The band of the bend of OH bonded to Hf and Si (one mode per cell) at the reacting site after the step O-HfCl3* + tBuOH → O-HfCl2(OtBu)* + HCl (earlier: HfCl4 binds at O-H and loses Cl as HCl) on α-cristobalite SiO2(101) with 4.9 single silanols per nm² (1.6 nm² cell) was studied in rev-vdW-DF2 (remark: such values missed their lab check in r2SCAN+rVV10; the product may have lower forms), where its harmonic wavenumber equals 1050 cm-1.